Simulation summary

1. Hf2S3Se3 (No. 6): r²SCAN + SOC r2SCAN gap with the coupling 0.75 eV
2. KBaTaO4 (I4mm): r²SCAN + SOC r2SCAN gap with the coupling 2.53 eV
3. O12Se2TlV3 (No. 173): r²SCAN + SOC r2SCAN gap with the coupling 2.79 eV
4. AgBi2S3F (P21/m): r²SCAN + SOC r2SCAN gap with the coupling 0.81 eV
5. CsCaGaS3 (Cmcm): r²SCAN + SOC r2SCAN gap with the coupling 2.43 eV
6. GeNbO12P3 (No. 161): r²SCAN + SOC r2SCAN gap with the coupling 3.63 eV
7. C10H13N3O (No. 2): r²SCAN + SOC r2SCAN gap with the coupling 3.64 eV
8. C18H8F16I2N4 (No. 2): r²SCAN + SOC r2SCAN gap with the coupling 2.00 eV
9. Al2O5Ra2 (No. 46): r²SCAN + SOC r2SCAN gap with the coupling 2.99 eV
10. CuF6GeLi (No. 163): r²SCAN + SOC r2SCAN gap with the coupling 0.55 eV
11. zinc fluorosilicate (No. 148): r²SCAN + SOC r2SCAN gap with the coupling 6.86 eV
12. HfI2Cl2 (P2/c): r²SCAN + SOC r2SCAN gap with the coupling 2.58 eV